1. CH3C(O)2CC(C)O/Mo(110) adsorption system: rev-vdW-DF2 (remark: some starts fell apart, so it may be short-lived) shortest C–Mo bond length between adsorbate and surface 2.05 Å, shortest O–Mo bond length between adsorbate and surface 1.97 Å, longest C-C bond length in the adsorbate 1.53 Å, largest C-O bond length inside the adsorbate 1.51 Å